baddeleyite-type HfO2, N_{O} defect, on the O site with 3 Hf neighbours at a mean 2.08 Å, net spin 1 μB at charge 0 and 0 μB at charge -1, in a metastable form at charge -1 / HISS (remark: one charge is never the lowest (negative U); such values missed their lab check) / Franck–Condon relaxation energy in charge state 0 after a vertical transition from charge state -1: 1.28 eV / Huang–Rhys factor for lattice relaxation after the charge-state change -1 → 0, evaluated in charge state 0: 36 / effective vibrational quantum ħΩ at charge 0 along the generalized coordinate Q between charge states 0 and -1: 31 meV / Franck–Condon relaxation energy in charge state -1 after a vertical transition from charge state 0: 1.27 eV / Huang–Rhys factor for lattice relaxation after the charge-state change 0 → -1, evaluated in charge state -1: 34 / effective vibrational quantum ħΩ at charge -1 along the generalized coordinate Q between charge states 0 and -1: 32 meV